First-principles data

With r2SCAN with HSE06 band edges, we obtain for substitutional Cd on the Al site in ordered In0.5Al0.5P [No. 115] (remark: this method missed its lab check) a maximum stable charge state, q_max of 0.00 e and a lowest stable charge state of -1 e.

With r2SCAN+rVV10 with HSE06 band edges, we obtain for interstitial K in rhombohedral Sb2Te3 [R-3m] (remark: a lower state may be missing; this method missed its lab check) a maximum stable charge state, q_max of 1 e and a lowest stable charge state of 0.00 e.

Calculations on substitutional Re on the In site in ordered In0.125Al0.875N [No. 8] (an ordered alloy) with DD-RSH-CAM yield a maximum stable charge state, q_max of 4 e and a lowest stable charge state of -1 e.

Calculations on Cd on Nb's site in B-Nb2O5 [C2/c] with r2SCAN with HSE06 band edges yield a maximum stable charge state, q_max of 3 e and a lowest stable charge state of -3 e.

With DFT-HSE06, we obtain for substitutional K on the Mg site in ordered Mg0.25Zn0.75Se [No. 215] (an ordered alloy) (remark: a further charge may be stable; not checked against measurements) a maximum stable charge state, q_max of 1 e and a lowest stable charge state of -1 e.

With DD-RSH-CAM, we obtain for substitutional Cr on the Dy site in cubic dysprosium(III) oxide (on the 8a site with 6 O neighbours at a mean 2.28 Å) (remark: a charge may not be stable; the carriers may be the host's own; this method missed its lab check) a maximum stable charge state, q_max of 3 e.

Calculations on Ag at an interstitial site in luzonite Ga0.75Al0.25As [No. 215] (an ordered alloy) with r2SCAN with HSE06 band edges (remark: a lower state may be missing) yield a maximum stable charge state, q_max of 1 e.

Calculations on O on F's site in rutile MgF2 [P42/mnm] with DFT-HSE06 (remark: the carriers may be the host's own; a charge may not be stable; a further charge may be stable; not checked against measurements) yield a maximum stable charge state, q_max of 3 e.

With DFT-HSE06, we obtain for Fe on Si's site in ZrSiO4 [I41/amd] (remark: a charge may not be stable; this method missed its lab check) a maximum stable charge state, q_max of 2 e.

With r2SCAN with HSE06 band edges, we obtain for Ag at an interstitial site in ordered Ga0.75Al0.25P [No. 215] (an ordered alloy) (remark: a lower state may be missing) a maximum stable charge state, q_max of 1 e and a lowest stable charge state of -1 e.

Calculations on substitutional Pt on the Pb site in rocksalt lead monoselenide [No. 225] with r2SCAN+rVV10 with HSE06 band edges (remark: a further charge may be stable; a charge may not be stable; a lower state may be missing; this method missed its lab check) yield a maximum stable charge state, q_max of 2 e.

With DD-RSH-CAM, we obtain for O at an interstitial site in ordered AlSb0.125As0.875 [No. 216] (an ordered alloy) (remark: a lower state may be missing; a charge may not be stable; a further charge may be stable; this method missed its lab check) a maximum stable charge state, q_max of 1 e.

Calculations on substitutional Nb on the Mg site in ordered Mg0.75Cd0.25Te [No. 215] (an ordered alloy) with r2SCAN+rVV10 with HSE06 band edges (remark: a further charge may be stable; a charge may not be stable) yield a maximum stable charge state, q_max of 3 e.

With DFT-HSE06, we obtain for substitutional Sb on the Se site in ordered GeSe0.25S0.75 [No. 2] (an ordered alloy) (remark: a charge may not be stable; a further charge may be stable; not checked against measurements) a maximum stable charge state, q_max of 3 e.

With DD-RSH-CAM, we obtain for Ru at an interstitial site in silicon carbodiimide nitride (Si2CN4) [No. 41] (remark: a lower state may be missing; the carriers may be the host's own; a charge may not be stable; a further charge may be stable; this method missed its lab check) a maximum stable charge state, q_max of 3 e and a lowest stable charge state of -4 e.

Calculations on a substitutional Li atom in germanium (Ge) with DD-RSH-CAM (remark: a further charge may be stable; this method missed its lab check) yield a maximum stable charge state, q_max of 0.00 e.

Calculations on substitutional Ru on the Zn site in ordered ZnSe0.25S0.75 [No. 215] (an ordered alloy) with DD-RSH-CAM yield a maximum stable charge state, q_max of 2 e and a lowest stable charge state of -1 e.

Calculations on Mn at an interstitial site in normal spinel magnesium aluminium oxide with r2SCAN with HSE06 band edges (remark: a lower state may be missing) yield a maximum stable charge state, q_max of 4 e and a lowest stable charge state of 0.00 e.

Calculations on substitutional Sr on the Ga site in ordered Ga0.875Al0.125As [No. 216] (an ordered alloy, on the 24g site with 4 As neighbours at a mean 2.46 Å) with DFT-HSE06 (remark: a further charge may be stable; not checked against measurements) yield a maximum stable charge state, q_max of 0.00 e and a lowest stable charge state of -1 e.

Calculations on Au at an interstitial site in ordered Sc0.125Al0.875N [No. 8] (an ordered alloy) with DFT-HSE06 (remark: a lower state may be missing; a charge may not be stable; the carriers may be the host's own; this method missed its lab check) yield a maximum stable charge state, q_max of 3 e.

Calculations on substitutional N on the Sb site in ordered Ga0.5Al0.5Sb [No. 115] (an ordered alloy) with DD-RSH-CAM yield a maximum stable charge state, q_max of 0.00 e.

With r2SCAN with HSE06 band edges, we obtain for Si on S's site in zinc-blende ZnS [F-43m] (remark: a further charge may be stable) a maximum stable charge state, q_max of 4 e and a lowest stable charge state of -2 e.

With DFT-HSE06, we obtain for substitutional Cu on the Al site in ordered In0.25Al0.75P [No. 215] (an ordered alloy) (remark: this method missed its lab check) a maximum stable charge state, q_max of 0.00 e and a lowest stable charge state of -2 e.

Calculations on substitutional Ca on the Zr site in ordered Hf0.5Zr0.5O2 [No. 4] (an ordered alloy) with DD-RSH-CAM (remark: a further charge may be stable) yield a maximum stable charge state, q_max of 0.00 e and a lowest stable charge state of -2 e.

With r2SCAN with HSE06 band edges, we obtain for Cr at an interstitial site in ordered Mg0.125Zn0.875Se [No. 216] (an ordered alloy) (remark: a lower state may be missing; a further charge may be stable) a maximum stable charge state, q_max of 2 e and a lowest stable charge state of 0.00 e.

With r2SCAN+rVV10 with HSE06 band edges, we obtain for substitutional Ir on the Hf site in 1T-hafnium(IV) sulfide (remark: a further charge may be stable) a maximum stable charge state, q_max of 0.00 e and a lowest stable charge state of -1 e.

With DFT-HSE06, we obtain for substitutional Sc on the B site in zincblende boron monophosphide (remark: a charge may not be stable) a maximum stable charge state, q_max of 2 e.

With DD-RSH-CAM, we obtain for interstitial Ag in 2H-MoTe2 [P63/mmc] (remark: a lower state may be missing; this method missed its lab check) a maximum stable charge state, q_max of 1 e and a lowest stable charge state of 0.00 e.

Calculations on As on Pb's site in galena (PbS) [Fm-3m] with DFT-HSE06 (remark: this method missed its lab check) yield a maximum stable charge state, q_max of 1 e and a lowest stable charge state of 0.00 e.

Calculations on Cr at an interstitial site in Al7BN8 [No. 8] (an ordered alloy) with DD-RSH-CAM (remark: a lower state may be missing; this method missed its lab check) yield a maximum stable charge state, q_max of 3 e and a lowest stable charge state of -3 e.

With DD-RSH-CAM, we obtain for Li at an interstitial site in BiSbTe3 [No. 10] (an ordered alloy) (remark: a lower state may be missing; this method missed its lab check) a maximum stable charge state, q_max of 1 e and a lowest stable charge state of 0.00 e.

With r2SCAN with HSE06 band edges, we obtain for substitutional Bi on the Ce site in fluorite cerium(IV) oxide (remark: a further charge may be stable; this method missed its lab check) a maximum stable charge state, q_max of 1 e and a lowest stable charge state of -1 e.